Computed values

GeSiCSn (space group Pmm2), at 8 GPa by DFT-PBEsol → density of states within about 0.2 eV of the Fermi energy 0.239 states/eV per atom, average Fermi velocity 8.850 10⁵ m/s
Pt2CuAl (space group P4/mmm), -1.5% uniaxial strain along [110] by DFT-PBE → density of states within about 0.2 eV of the Fermi energy 0.206 states/eV per atom, average Fermi velocity 5.652 10⁵ m/s, E_strain 2.438 meV/atom, axial stress under uniaxial loading (tensile positive) -3.693 GPa